DFT results

Task: estimate the r²SCAN result for the (100) facet of tetragonal Ta₂WB₂ (space group P4/mbm, tetragonal) (15.2 Å thick).
Answer: work function 4.27 eV

Q: What does vdW-DF-C09 give for the (100) facet of monoclinic AgAl (space group C2/m, monoclinic) (8.2 Å thick)?
A: The work function is 4.29 eV.

Task: estimate the HSE06 result for the (100) surface of YZnNiGe2 (space group I-4m2) (4.0 Å film) (remark: doubtful).
Answer: work function 4.09 eV

Task: estimate the r²SCAN result for the (001) facet of orthorhombic Ca₂ScO₃ (space group Immm, orthorhombic) (4.9 Å thick).
Answer: work function 3.09 eV

Task: estimate the HSE06 result for the (010) facet of orthorhombic La₂InGe (space group Amm2, orthorhombic) (4.6 Å thick).
Answer: work function 2.99 eV

Task: estimate the SOGGA result for the (010) surface of InAuNiSn (space group C2/m) (6.2 Å film).
Answer: work function 4.39 eV

Task: estimate the HSE06 result for the (010) surface of YRhGa (space group Pnma) (8.5 Å film).
Answer: work function 3.71 eV

Task: estimate the TASK result for the (100) facet of tetragonal LaCoBN (space group P4/nmm, tetragonal) (16.6 Å thick).
Answer: work function 2.34 eV

Task: estimate the HSE06 result for a slab cut parallel to the (001) plane of LaAuIn (film thickness ~12 Å, plane indexed on the ordered lattice, Ca replacing the outermost La atoms).
Answer: work function 3.03 eV

Task: estimate the r²SCAN result for the (11-20) surface of Mg2Pd3Sn2 (space group R3m) (4.5 Å film).
Answer: work function 4.10 eV

Q: What does PBEsol give for the (10-10) surface of FeCo5 (space group P-62m) (14.8 Å film)?
A: The work function is 4.53 eV.

Q: What does N12 give for the (010) facet of monoclinic La₆PS₅ (space group C2/m, monoclinic) (18.6 Å thick)?
A: The work function is 1.87 eV.